* Ba2Pd5Ge4 (space group Cmce), r2SCAN structure, axes c < a < b: r2SCAN + Boltzmann transport with a constant relaxation time (remark: this method missed its lab check on Hall coefficients for a constant mean free path; so anisotropic that a polycrystal's value can lie far from the mean) ordinary R_H at 295 K (H ∥ a, low-field limit, negative if electron-like) -2.81 ×10⁻¹⁰ m³/C, ordinary R_H (B ∥ b, B → 0, 295 K) 8.56 ×10⁻¹⁰ m³/C, weak-field ordinary Hall constant at 295 K for a c-axis field (positive if hole-like) 9.51 ×10⁻¹⁰ m³/C, directionally averaged low-field Hall coefficient R_0 at T = 295 K 5.09 ×10⁻¹⁰ m³/C
* amorphous Si3N4 with an amorphous Al2O3 overlayer, Si atom (bonded to 4 N at 1.72 to 1.91 Å; 4.4 Å into the amorphous Si3N4 from the interface) in a stack: HSE06 hybrid DFT (remark: one small model of the interface) q_Si (IAO, ground state) 1.46 e
* formation of SiI* and an adsorbed hydrogen atom from SiHI* on silicon-terminated C49-type TiSi2(021) (Miller indices for a < c < b): r2SCAN+rVV10//rev-vdW-DF2 (remark: the same calculation in rev-vdW-DF2 missed its lab check) intrinsic activation energy of the surface step, from the adsorbed reactant 0.36 eV
* hydroxylated MgO(111), with 13.1 bridging OH per nm², after adsorbing 2.2 HF per nm², removal of one surface atom as H2O(g), 0.92 nm² cell: rev-vdW-DF2//r2SCAN+rVV10 (remark: not checked against measurements; a rebuilt layer, which a real surface needn't reach; an upper bound) minimum removal energy over the sites sampled, any ligands coming from the surface 0.58 eV
* Hf1 O2, oxygen recoil atom, monoclinic baddeleyite, a < b < c, β = 99°, PKA coordinated by 4 Hf, 192-atom supercell at 0 K, recoil direction about 3° from [010] and 48° from the direction to a bonded neighbor, impact parameter 0.4 Å to the O atom 2.7 Å ahead, single trajectory at a PKA energy of 24.8 eV: r2SCAN molecular dynamics (remark: may be off, as a trajectory didn't conserve energy well) potential energy increase ΔU with respect to the ideal lattice after 27.67 fs 16.35 eV, potential energy increase ΔU with respect to the ideal lattice after 41.95 fs 13.78 eV, potential energy increase ΔU with respect to the ideal lattice after 61.78 fs 16.73 eV, potential energy increase ΔU with respect to the ideal lattice after 95.37 fs 15.84 eV, potential energy increase ΔU with respect to the ideal lattice after 140.69 fs 14.76 eV, potential energy increase ΔU with respect to the ideal lattice after 208.19 fs 13.59 eV
* ZnTe (space group F-43m), interstitial Si: r2SCAN+rVV10 with HSE06 band edges (remark: a lower state may be missing; spin-orbit coupling matters here, and is left out) E(0/2+) - E_VBM 1.15 eV, E_CBM - E(0/2+) 1.17 eV
* InGaZnO4 in a low-density amorphous state at 4.75 g/cm³, O atom (bonded to 1 In and 2 Ga at 1.83 to 2.23 Å), defect-free quenched configuration #6: HSE06 on r2SCAN geometries (remark: such values missed their lab check; a learned potential made the glass) ¹⁷O quadrupolar coupling constant C_Q 5.77 MHz
* reaction 3 Ir(acac)(CO)2(g) + SiHCl3(g) + H2(g) → Ir3Si(s) + 3 CH3C(O)CHCCH2(g) + 3/2 CO2(g) + 9/2 CO(g) + 3 HCl(g) + 3/2 H2O(g), acac: acetylacetonate: RPBE//rev-vdW-DF2 (remark: this method missed its lab check, putting depositions too far uphill) electronic reaction energy ΔE_r 8.09 eV, reaction free energy at 200 °C with each gas at 1 bar 1.09 eV, reaction free energy at 300 °C with each gas at 1 bar -0.23 eV, reaction free energy at 400 °C with each gas at 1 bar -1.54 eV
* zincblende Si0.5Ge0.5 (space group No. 216), B interstitial (B_i), an ordered alloy, charge 0, spin 1/2, about Cs symmetry, nucleus: Si with 4 Ge at 2.40 to 2.46 Å, 5.85 Å from the atom with the most spin: PBEsol on HSE06 geometries (remark: this charge is never the stable one) integrated spin magnetization in the atom's Voronoi volume 0.038 electrons
* pseudomorphic Ta on Re(0001): DFT (PBEsol) (remark: the same calculation in r2SCAN+rVV10 missed its lab check on wetting) incremental formation energy per atom of layer 1 vs. unstrained bulk metal (negative values indicate wetting) 0.15 eV, ΔE per atom for adding monolayer 2 from unstrained bulk metal 0.23 eV, ΔE per atom for adding monolayer 3 from unstrained bulk metal 0.28 eV, change in surface free energy from the first ML at 0 K, with the metal chemical potential set to the bulk metal 0.37 J m⁻², E_b per atom at 1 ML vs. free atoms (positive = bound) 8.78 eV, subsurface burial energy of the first monolayer, per atom (negative if burial is favored) 0.25 eV
* reactant complex of the gas-phase ligand exchange Ru(Me-amd)2(CO)2 + Al(CH3)3 → Ru(Me-amd)(CH3)(CO)2 + Al(Me-amd)(CH3)2, singlet; Me-amd: N,N'-dimethylacetamidinate: ωB97X-D3(BJ) Ru–N distance (bond broken in the reaction) 2.08 Å, Mayer bond index of the Ru-N bond that the reaction cleaves 0.85, Al–C distance (bond broken in the reaction) 1.98 Å, Mayer bond index of the Al-C bond that the reaction cleaves 1.07, r_Ru–C (bond formed during the reaction) 3.91 Å, Mayer bond index of the Ru-C bond that the reaction creates 0.00
* gaseous IrO2(OH), name: hydroxodioxoiridium: CCSD(T)//ωB97X-D3(BJ) (remark: not checked against measurements) vertical IE 10.70 eV, IE_ad 10.35 eV, vertical first electron affinity 1.56 eV, EA_ad 2.09 eV, anion VDE 2.56 eV
* surface-bound N atom on the Al-terminated RuAl(100) slab, nitrogen coverage of 1.4 nm⁻², most stable position: RPBE on rescaled rev-vdW-DF2 geometries (remark: the same calculation in rev-vdW-DF2 missed its lab check on pure metals) N adsorbate formation energy relative to NH3(g) less 3/2 H2(g) (negative means exothermic) 0.65 eV
* beta-Ga2O3 (space group C2/m), Mg on Ga's site next to a vacancy of O, charge 0, spin 1/2, on the O site with 3 Ga at a mean 1.91 Å and the Ga site with 6 O at a mean 2.00 Å, about C1 symmetry, nucleus: O with 3 Ga at 1.84 to 1.95 Å, 1.85 Å from the atom with the most spin: HSE06 hybrid DFT (remark: this charge is never the stable one) p-projected spin magnetization within the atom's PAW sphere 0.049 electrons
* amorphous InGaZnO_x (In/Ga/Zn molar ratio 2/1/2), O atom (bonded to 2 In and 1 Ga; 3.20 Å from the defect) at interstitial H (charge -1; as a hydroxyl; nearest metals Zn at 2.6 Å, In at 2.7 Å, In at 2.7 Å, In at 2.8 Å and Zn at 3.0 Å): r2SCAN meta-GGA (remark: not checked against measurements; a learned potential made the glass; metals trap two of the electrons, and in HSE06 such forms are almost never as stable as charge +1; includes a lasting rearrangement of the glass; without the cell's charged background, about 0.2 eV higher per unit of positive charge; with the core hole its sign may differ) initial-state ΔBE(O 1s) vs. the O mean in the defect-free film 0.05 eV, O 1s BE shift (initial state only, same atom, defective minus pristine) 0.21 eV
* the reaction AlH(acac)* → AlH* + acac* on Rh(111), acac: acetylacetonate: harmonic transition-state theory on rev-vdW-DF2 (remark: this method missed its lab check on barriers) 200 °C forward rate constant, log10(k/s⁻¹) -5.9, 300 °C forward rate constant, log10(k/s⁻¹) -2.9, 400 °C forward rate constant, log10(k/s⁻¹) -0.8, log₁₀(k_−1/s⁻¹), reverse step, per site with θ = 1 for each reacting adsorbate, T = 300 °C 10.6
* hydroxylated α-Al2O3(0001) with 15.3 bridge-bonded OH per nm², after HF adsorption of 5.8 per nm², removal of one surface atom as AlF3(g), simulation cell with a 1.37 nm² cross-section parallel to the surface: rev-vdW-DF2//r2SCAN+rVV10 (remark: not checked against measurements; a rebuilt layer, which a real surface needn't reach; an upper bound) minimum removal energy over the sites sampled, any ligands coming from the surface 4.13 eV
* cyclo[C(CH2CH3)(O)CHCHCHCHCH] adsorbed on Mo(321): r2SCAN+rVV10//rev-vdW-DF2 (remark: the same calculation in rev-vdW-DF2 missed its lab check) energy of formation from CH4(g), H2O(g) and H2(g) 5.26 eV
* cubic diamond (C), substitutional Os atom (Os_C), minimum-energy configuration at every charge state: DD-r2SCAN E(0/1+) - E_VBM 0.52 eV, pressure coefficient of the (+1/0) transition level relative to the valence band maximum 0 meV/GPa, pressure coefficient of E_C − ε(+1/0) 6 meV/GPa
* gaseous SiMe3(OMe)⁺, doublet, cation of: methoxytrimethylsilane: ωB97X-D3(BJ) highest Hirshfeld-integrated spin density on a single methyl ligand 0.63, Hirshfeld spin population on the methoxy ligand 0.15
* bare Si(100), with buckled dimers (p(2×2)), surface Si atom (bonded to 3 Si, and to S of the adsorbate; 0.5 Å below the adsorbate-free surface's top heavy atom; one of 2 alike) beside adsorbed atomic S, coverage 0.85 per nm²: HSE06 ΔSCF on r2SCAN+rVV10 geometries (remark: its lab check passed, but had no case like this) Si 2p3/2 XPS binding energy referred to the vacuum level of the surface before adsorption and calibrated to a single measured peak 104.45 eV, Si 2p3/2 binding energy shift relative to the substrate peak 0.15 eV
* H interstitial near the amorphous Al2O3/amorphous InGaZn4O7 interface, site in a-Al2O3 at 3.9 Å from interface no. 1, bound to 1 O in the +1 state and to 2 Al in the -1 state, Fermi energy at the a-InGaZn4O7 valence band edge, vs. H2 molecules: r2SCAN meta-GGA (remark: one site in one model; not checked against measurements) E_form(q = +1) -2.02 eV, E_form(q = 0) 2.42 eV, E_form(q = -1) 3.40 eV
* *AlFI → *AlF + *I on Al3Ti(110) (Al-terminated): rev-vdW-DF2 (remark: this method puts whole depositions too far uphill) Δ_rE for separately adsorbed species 0.29 eV
* H loss from adsorbed (CH3)3CN to give CH3C(CH2)(CH3)N* and H* on β-Mo2N(001) with Mo/N termination: r2SCAN+rVV10//rev-vdW-DF2 (remark: not checked against measurements) Δ_rE for separately adsorbed species -0.05 eV